Simulation summary

single Rh adatom on Rh(111) with 25% of the surface-layer atoms replaced by Ir | PBEsol (remark: the same calculation in r2SCAN+rVV10 missed its lab check on metal adatoms; the added element's arrangement is assumed) | ΔE_ads from the free atom (negative = exothermic) -5.170 eV
a single Ru adatom on one layer of pseudomorphic Ag on Mo(110) | RPBE (remark: the same calculation in r2SCAN+rVV10 missed its lab check on metal adatoms; the clean slab's structure differs between functionals; the added element's arrangement is assumed) | ΔE_ads from the free atom (negative = exothermic) -2.331 eV
a single Ir adatom on Cu(111) under 1.5% of biaxial compression | RPBE (remark: the same calculation in r2SCAN+rVV10 missed its lab check on metal adatoms) | ΔE_ads from the free atom (negative = exothermic) -3.558 eV
lone Mo adatom on the Au-alloyed Ta(110) surface, with Au in 25% of top-layer sites | RPBE (remark: the same calculation in r2SCAN+rVV10 missed its lab check on metal adatoms; the added element's arrangement is assumed) | ΔE_ads from the free atom (negative = exothermic) -4.358 eV
individual C adatom on the bare Ta-terminated (0001) face of θ-phase TaN | r2SCAN+rVV10 (remark: not checked against measurements; the program warned about an electronic state; the slab's magnetism may be an artefact) | ΔE_ads from the free atom (negative = exothermic) -8.000 eV
Ru adatom on Ru(0001), ε_biax = +1.5% | PBEsol (remark: the same calculation in r2SCAN+rVV10 missed its lab check on metal adatoms) | ΔE_ads from the free atom (negative = exothermic) -6.397 eV
single Mg adatom on Si(111), with one CH3 on each top Si atom | rev-vdW-DF2 (remark: the same calculation in r2SCAN+rVV10 missed its lab check on metal adatoms) | ΔE_ads from the free atom (negative = exothermic) -0.121 eV
Al monomer on monolayer MoS2 | rev-vdW-DF2 (remark: the same calculation in r2SCAN+rVV10 missed its lab check on metal adatoms) | ΔE_ads from the free atom (negative = exothermic) -1.520 eV
a single Ru adatom on one layer of pseudomorphic Ag on W(110) | r2SCAN+rVV10 (remark: this method missed its lab check on metal adatoms; the clean slab's structure differs between functionals; the added element's arrangement is assumed) | ΔE_ads from the free atom (negative = exothermic) -3.213 eV
single Au adatom on the Al(111) surface | PBEsol (remark: the same calculation in r2SCAN+rVV10 missed its lab check on metal adatoms) | ΔE_ads from the free atom (negative = exothermic) -3.773 eV
one adsorbed Rh atom on the bare (10-10) surface of GaN | rev-vdW-DF2 (remark: the same calculation in r2SCAN+rVV10 missed its lab check on metal adatoms) | ΔE_ads from the free atom (negative = exothermic) -3.424 eV
a single Pd adatom on Co(0001) | RPBE (remark: the same calculation in r2SCAN+rVV10 missed its lab check on metal adatoms) | ΔE_ads from the free atom (negative = exothermic) -2.838 eV